Calculated properties

an interstitial O2 molecule in amorphous In-Zn oxide (In:Zn = 2:1), at a site beside a void where it rests at charge 0 as a triplet O2 molecule, with O bonded to Zn at 2.45 Å, and O bonded to In at 2.59 Å; HSE06 (relaxed in HSE06) (remark: a learned potential made the glass; not checked against measurements, and a related check on crystals missed; one site in one model; includes a lasting rearrangement of the glass); (-/2-) charge transition level below the CBM: -0.02 eV
reaction Ir(C2H4)2(acac)* → Ir(C2H4)(acac)* + C2H4* on Ir(111) precovered with 5.6 NH per nm², 1.61 nm² cell, acac: acetylacetonate; harmonic transition-state theory on rev-vdW-DF2 (remark: this method missed its lab check on clean surfaces' barriers; the layer has a lower arrangement that the search missed; the layer rearranges into a higher form than its reference, and a lower one may exist; the search may have missed a lower arrangement of the layer; may be too fast, as any rise to the separated fragments isn't counted); log10 of the forward rate constant in s⁻¹ at 200 °C: 4.1; log10 of the forward rate constant in s⁻¹ at 300 °C: 6.0; log10 of the forward rate constant in s⁻¹ at 400 °C: 7.3
amorphous In-Ga mixed oxide with a molar In-to-Ga ratio of 2:1, O atom (bonded to 5 In; 3.02 Å from the defect) at interstitial H (charge -1; as a hydroxyl; nearest metals Ga at 2.6 Å, In at 2.7 Å, In at 2.7 Å, In at 2.8 Å and Ga at 3.0 Å); LAK on r²SCAN geometries (remark: such values missed their lab check; a learned potential made the glass; it may ionize in a larger cell; metals trap two of the electrons, and in HSE06 such forms are almost never as stable as charge +1); ¹⁷O quadrupole coupling constant (C_Q): 1.96 MHz
near-interface Si dangling bond backed by three Si, HfSiO₄ on Si(001), 0.5 Å into the Si from interface 2, the lower (001) face of Si against HfSiO4, total charge 0, reaction: Si• + HF → Si-F + H; RPBE + transition-state theory with a kT/h prefactor (remark: one path at one site in one model; the released atom ends up bonded, not free; not checked against measurements); log₁₀ of the forward reaction rate (s⁻¹) including zero-point energy at 125 °C: 0.9; log₁₀ of the forward reaction rate (s⁻¹) including zero-point energy at 400 °C: 6.0; log10 of the ZPE-corrected reverse rate constant in s⁻¹ at 125 °C: -4.6; log10 of the ZPE-corrected reverse rate constant in s⁻¹ at 400 °C: 2.8
bare θ-TaN(0001), ending in Ta, ordered monolayer of the phosphonic acid C18H39O3P (R-PO(OH)2 → RPO3H* + ½ H2, R = octadecyl); rev-vdW-DF2 (remark: not checked against measurements; the uncoated surface has a lower, rebuilt form; a small difference, which magnifies errors; at one density or more, a head's P has sunk onto the metal, so it's no plain phosphonate; at one density or more, a packing that reacted further is lower, so the layer may not last; at one density or more, a proton has passed between the heads, so the equation gives their average form); reaction energy per additional molecule as coverage goes from 3.36 to 3.84 nm⁻² (negative if favourable): -7.8 eV; reaction energy per additional molecule as coverage goes from 3.84 to 4.48 nm⁻² (negative if favourable): -3.2 eV
alpha-Al₂O₃, C-vacancy pair (C_Al–V_Al), charge +3, spin 5/2, about C1 symmetry, nucleus: O with 3 Al at 1.86 to 1.94 Å, 8.9 Å from the atom with the most spin, mean of 2 alike; r²SCAN on HSE06 geometries (remark: in a test radical the isotropic part was over 25% off the all-electron value); ¹⁷O Fermi contact term: -17.3 MHz; axial component of the ¹⁷O hyperfine tensor, (A∥ − A_iso)/2: -21.5 MHz
baddeleyite-type HfO₂, La-vacancy pair (La_Hf–V_O), in its lowest form at each charge; hybrid DFT (HSE06) (remark: the supercell may bias an open shell's anisotropy; not checked against measurements); slope of the defect formation energy versus biaxial strain in the (001) plane (tensile positive) for charge state 0: -151 meV/%; formation energy change per unit tensile strain under [100] uniaxial stress, defect charge 0: -44 meV/%
rutile TiO₂, Tc replacing Ti (Tc_Ti), charge -2, spin 3/2, about Cs symmetry, nucleus: O with 2 Ti at 1.86 to 1.94 Å and 1 Tc at 2.05 Å, 2.05 Å from the atom with the most spin, mean of 2 alike; hybrid DFT (HSE06) (remark: this charge is never the stable one); ¹⁷O HFC principal value Aii (lowest in magnitude): 0.57 MHz; ¹⁷O principal hyperfine coupling constant (middle by magnitude): 1.86 MHz; ¹⁷O principal hyperfine coupling constant (largest in magnitude): -3.75 MHz; core correction A1c to the ¹⁷O Fermi-contact hyperfine coupling: 1.13 MHz
amorphous InGaZnO_x (In/Ga/Zn molar ratio 4/1/1), O atom (neighbours In at 2.00 Å (which has 5 O), In at 2.12 Å (5 O), In at 2.15 Å (6 O)), defect-free, quenched sample 6, 1 eV broadening, energy scale calibrated to ZnO's measured peak; LAK with a full core hole on r²SCAN geometries (remark: such values missed their lab check; a learned potential made the glass); oxygen K-edge XAS onset (0.25 Mb cross-section threshold): 530.87 eV; O K-edge XAS centroid (528–548 eV): 538.49 eV; oxygen K-edge absorption peak energy (1st of 4 peaks): 533.1 eV; absorption peak position E_peak at the O K edge (peak 2 of 4): 535.7 eV; O K-edge XAS peak energy E_peak (3rd of 4): 538.2 eV; X-ray absorption peak energy Ep (O K edge, 4th of 4 peaks): 545.6 eV
ordered Hf₀.₅Zr₀.₅O₂ (Pc, No. 7), Sc-vacancy pair (Sc_Hf–V_O), polar orthorhombic phase, Hf and Zr in alternate (001) planes, charge +2, spin 1/2, on the O site with 2 Hf and 1 Zr at a mean 2.11 Å, about C1 symmetry, nucleus: O with 2 Zr at 2.02 to 2.30 Å and 1 Hf at 2.11 Å, 2.54 Å from the atom with the most spin; DD-PBE0 on HSE06 geometries (remark: the sign means little, as η is near 1); ¹⁷O CQ: 2.13 MHz
MoSe₂, 5 layers, stacked AbA BcB CaC BcB CaC, sites lettered from the bottom, anions in capitals; rev-vdW-DF2 (remark: not checked against measurements); valence-band maximum (VBM) vs. vacuum above the slab: -5.253 eV; CBM energy referenced to the top-surface vacuum level: -4.348 eV
silanol-terminated SiO₂(101) in the α-cristobalite structure, αOH = 4.9 OH/nm² (single silanols only), reaction O-GeCl3* + Sb(SiMe3)3 → O-GeCl2(Sb(SiMe3)2)* + SiMe3Cl (ligand swap with a co-reactant; following O-H* + GeCl4 → O-GeCl3* + HCl; the grafted Ge is bonded to one O of the surface), 1.63 nm² cell; r²SCAN+rVV10 (remark: not checked against measurements; that state lies past the path's highest saddle); ΔE_ads before reaction (negative if bound): -1.00 eV
amorphous InGaZnO_x (In/Ga/Zn molar ratio 2/1/2), random O atom, defect-free; LAK with a full core hole on r²SCAN geometries (remark: such values missed their lab check; a learned potential made the glass); mean O K-edge absorption onset over 56 sites (cross-section threshold 0.25 Mb, 1 eV broadening, calibrated to the measured ZnO peak): 531.90 eV; lowest O K-edge XAS onset energy among 56 sites (at a cross section of 0.25 Mb, broadened by 1 eV, aligned to the experimental ZnO peak): 530.90 eV; upper end of the range of oxygen K-edge onsets across 56 sites (defined at 0.25 Mb, 1 eV spectral broadening, energy axis calibrated with the measured ZnO peak): 532.96 eV; 1σ dispersion in the onset position of the oxygen K absorption edge over 56 sites: 0.52 eV; mean O K-edge absorption threshold energy over the 5 sites coordinated to 2 Ga and 1 Zn (defined at 0.25 Mb, 1 eV broadening, energy axis calibrated on the measured ZnO peak): 532.56 eV
amorphous InGaZnO_x (In/Ga/Zn molar ratio 2/1/3), O atom (bonded to 1 In, 1 Ga and 1 Zn; 2.84 Å from the defect) at interstitial H (charge -1; as a hydroxyl; nearest metals Zn at 2.4 Å, Ga at 2.4 Å, Zn at 2.4 Å, Zn at 2.7 Å and Ga at 3.1 Å); DFT (r2SCAN) (remark: such values missed their lab check; a learned potential made the glass; it may ionize in a larger cell; metals trap two of the electrons, and in HSE06 such forms are almost never as stable as charge +1); ¹⁷O quadrupole coupling constant (C_Q): 5.11 MHz; EFG asymmetry parameter η: 0.53
thermal ALD of TiSi2 on Si-terminated C49-TiSi2(021) (axes a < c < b) from TiBr4, then SiH2I2, doses: 10 Pa for 2 s then 100 Pa for 10 s, with 5 s purges; a mean-field microkinetic model on RPBE//rev-vdW-DF2 (worse than guessing on published processes) (remark: this model missed its lab check; some by-products' volatility is assumed; no growth of TiSi2; that may be false, as this functional puts deposition too far uphill); net Si loading per cycle at T = 100 °C: 0.00 atoms/nm²; net Ti loading per cycle at T = 100 °C: 0.00 atoms/nm²; net Si loading per cycle at T = 200 °C: 0.00 atoms/nm²; net Ti loading per cycle at T = 200 °C: 0.00 atoms/nm²; net Si loading per cycle at T = 300 °C: 0.00 atoms/nm²; net Ti loading per cycle at T = 300 °C: 0.00 atoms/nm²
H interstitial at the asymmetric Σ75 (3 4̄ 0)/(2 1̄1 10) grain boundary in bcc Mo (52.2°), site ranked 148 of 210 from the most stable by a learned potential, 0.67 solute atoms per nm²; LAK + Landauer transport (remark: the same calculation in r2SCAN missed its lab check on pure metals' clean boundaries); ΔRA relative to the clean boundary: 0 fΩ m²; RA product: 0.999 fΩ m²; mean electron reflection probability for incidence from the (3 4̄ 0) grain: 53.5 %; mean electron reflection probability for incidence from the (2 1̄1 10) grain: 52.8 %; ballistic Landauer conductance per unit area: 0.5322 ×10¹⁵ S/m²
AlN with dual cation substitution by Mg (8.33%) and Si (8.33%) in the layered-hexagonal (h-BN-type) phase, layers held planar, clamped to the wurtzite phase's (0001) plane at +2% biaxial strain, one quasi-random Al40Mg4Si4N48 cell; DFT (PBEsol) (remark: not checked against measurements); total energy difference with respect to the wurtzite-phase film: 242.3 meV per formula unit
breaking of the Si-N bond by F⁻(aq) in silicon nitride modeled as the cluster SiF₃-N(SiH₃)₂, 2 further explicit waters, etchant at 1 mol/L, associative path; LC-ωPBE-D3(BJ)/SMD//B3LYP-D4 (remark: this method missed its lab check; no saddle was found, so a constrained structure stands in for it); Gibbs free energy change at 25 °C from the separated reactants to transition state 1 (Si-F bond-forming step): 33.9 kJ/mol
single germanium atom on the (100) face of palladium; transition-state theory on RPBE with PBEsol's prefactor (remark: the same calculation in r2SCAN+rVV10 missed its lab check on barriers; the program warned about an electronic state; the slab's magnetism may be an artefact); single-path hopping rate in the most favourable direction at 25 °C: 4.1e-06 s⁻¹; single-path hopping rate in the most favourable direction at 100 °C: 0.017 s⁻¹; single-path hopping rate in the most favourable direction at 250 °C: 240 s⁻¹; single-path hopping rate in the most favourable direction at 400 °C: 48000 s⁻¹
(110) face of InAs with no preadsorbed species, etch step Br2(g) → Br (on 1 As) + Br (on 1 In) (Br2 breaking its Br-Br bond), 1.57 nm² cell; transition-state theory on HSE06-D3(BJ)//r²SCAN+rVV10 (remark: not checked against measurements; a barrierless path may exist; the saddle may be that of another motion); log10 of the elementary-step rate constant in s⁻¹ from the adsorbed state at T = 25 °C: 10.8; log10 of the elementary-step rate constant in s⁻¹ from the adsorbed state at T = 250 °C: 11.5; log10 of the elementary-step rate constant in s⁻¹ from the adsorbed state at T = 600 °C: 11.8
clean TiC(100) surface with an adsorbed Mg_5 cluster, lowest form found, unreacted with the surface; RPBE (remark: the same calculation in r2SCAN+rVV10 missed its lab check; a larger cell may hold a lower, longer shape); island binding energy per atom with respect to well-separated adatoms (> 0 if bound): 0.58 eV; E_detach (one atom to an isolated adatom): 0.57 eV; energy per atom above the bulk-metal reference: 0.29 eV; per-atom atomization energy of the supported cluster, to free atoms and the bare surface: 1.04 eV; dissociation energy into adsorbed 3-atom and 2-atom clusters: 0.83 eV
amorphous In-Ga oxide (In:Ga = 1:5), O atom (of a hydroxyl; neighbours Ga at 1.96 Å (which has 5 O), In at 2.15 Å (6 O); H at 0.995 Å; 1.0 Å from the defect) at interstitial H (charge +1; as a hydroxyl; nearest metals Ga at 2.4 Å, Ga at 2.5 Å, In at 2.5 Å, Ga at 2.8 Å and Ga at 2.9 Å); LAK with a full core hole on r²SCAN geometries (remark: such values missed their lab check; a learned potential made the glass); defect-induced shift of the same atom's O K-edge onset: 1.88 eV; O K-edge XAS spectral centroid relative to that of the same atom in the absence of the defect: 0.95 eV
BN (F-43m), Cr on B's site, charge -1, spin 2, about Cs symmetry, nucleus: Cr with 4 N at 1.84 to 1.87 Å, part of the defect and with the most spin; hybrid DFT (HSE06) (remark: not checked against measurements); ⁵³Cr quadrupole coupling constant: -55.3 MHz; EFG asymmetry parameter η: 0.23
ReF₆ + BCl₃ → ReClF₅ + BCl₂F ligand-exchange transition state in the gas phase, doublet path, step 1 of 2; ωB97X-D3(BJ); magnitude of the imaginary wavenumber: 195 cm⁻¹; Hirshfeld charge of the first reactant fragment: 0.05 e; Nα − Nβ on the first reactant fragment: 0.98
an O vacancy with added F near the interface of monoclinic HfO2(001) on amorphous SiO2, 0.7 Å into the monoclinic HfO2 from interface 1; DFT (r2SCAN) (remark: one site in one model; shallow levels aren't counted; its rebonding leaves an atom further out short of a bond); stable charge state (EF at VBM of monoclinic HfO₂): 1 e; thermodynamically stable charge q with EF at EC of monoclinic HfO₂: -1 e
amorphous InGaZnO_x (In/Ga/Zn molar ratio 1/3/6), Zn atom (bonded to 4 O at 1.91 to 2.01 Å), defect-free, quenched sample 6; DFT (r2SCAN) (remark: such values missed their lab check; a learned potential made the glass); C_Q(⁶⁷Zn): 13.6 MHz; EFG asymmetry parameter η: 0.82
amorphous InGaZnO_x (In/Ga/Zn molar ratio 3/2/1), In atom (bonded to 6 O; 3.64 Å from the defect) at an O vacancy holding one H (charge +1; as H on metal; the missing O was bonded to 1 In, 1 Ga and 1 Zn; nearest metals Ga at 1.8 Å, In at 2.1 Å, Zn at 2.3 Å, Ga at 3.1 Å and In at 3.7 Å); DFT (r2SCAN) (remark: such values missed their lab check, which had only other elements; a learned potential made the glass); ¹¹⁵In quadrupolar coupling constant C_Q: -90 MHz; EFG asymmetry parameter η: 0.56
cubic Sc₂O₃, F-F pair (F_O–F_O), in its lowest form at each charge; DD-r²SCAN (remark: not checked against measurements); charge-state -1 relaxation volume, Fermi level pinned to the valence band edge: 7.3 Å3; Ω_rel for q = -1 with EF at the conduction-band minimum: 6.0 Å3
GaAs, As-Ga pair (As_Ga–Ga_As), charge 0, atom: As with 1 Ga at 2.49 Å and 3 As at 2.49 Å, part of the defect; r²SCAN ΔSCF (remark: such values missed their lab check; one k-point can split like atoms by about 0.3 eV); ΔEB(As 3d) relative to the perfect crystal: 1.37 eV; initial-state contribution to the As 3d core-level shift relative to the perfect crystal: 1.54 eV; final-state contribution to the As 3d core-level shift relative to the perfect crystal: -0.17 eV
amorphous In-Ga-Zn oxide (In:Ga:Zn = 2:3:1), In atom (bonded to 6 O at 2.07 to 2.40 Å), defect-free, quenched sample 3; DFT (r2SCAN) (remark: such values missed their lab check, which had only other elements; a learned potential made the glass); ¹¹⁵In quadrupolar coupling constant C_Q: -254 MHz; EFG asymmetry parameter η: 0.16
AlN, Be-Ga pair (Be_Al–Ga_Al), charge -1, atom: Be with 4 N at 1.82 to 1.84 Å, part of the defect; HSE06 ΔSCF on r²SCAN geometries (remark: such values missed their lab check, which had only other elements); Be 1s XPS chemical shift vs. Be on the Al site (q = -1): -0.03 eV
Si, Pd-H pair (Pd_Si–Hᵢ), in its lowest form at each charge; hybrid DFT (HSE06) (remark: the spin is unsure); thermodynamic transition level ε(0/-1) relative to the valence band maximum at a hydrostatic volumetric strain of -1.5%: 0.805 eV; thermodynamic transition level ε(0/-1) relative to the valence band maximum at a hydrostatic volumetric strain of +1.5%: 0.828 eV; charge transition level ε(0/-1) relative to the VBM at -2% biaxial strain in the (001) plane, most favorable defect orientation: 0.716 eV; CTL (0/-1) from the valence band edge at -1% strain, [110] uniaxial loading, most favourable orientation: 0.718 eV; CTL (0/-1) from the valence band edge at +1% strain, [110] uniaxial loading, most favourable orientation: 0.805 eV